Simulation summary

formula, symmetry, case, theory, computed direct gap Eg^dir [eV]
Cs₃As, P6₃cm, geometry optimized at the r²SCAN+rVV10 level, r2SCAN0, 1.46